First-principles data

gallium nitride, iron–zinc complex (Fe$_\text{Ga}$–Zn$_\text{Ga}$), charge 0, spin 2, about C1 symmetry, nucleus: Ga with 4 N at 1.94 to 1.99 Å, 3.19 Å from the atom with the most spin by r2SCAN on HSE06 geometries -> C$_Q$(⁶⁹Ga) 12.8 MHz, Voronoi spin population of the atom 0.006 electrons
beta-Ga2O3 (C2/m), In on Ga's site next to Li on Ga's site, charge -1, spin 1/2, on the Ga site with 4 O at a mean 1.84 Å and the Ga site with 6 O at a mean 2.00 Å, about C1 symmetry, nucleus: Ga with 4 O at 1.78 to 1.88 Å, 3.23 Å from the atom with the most spin by PBEsol on HSE06 geometries (remark: the sign means little, as η is near 1) -> C$_Q$(⁶⁹Ga) 21.6 MHz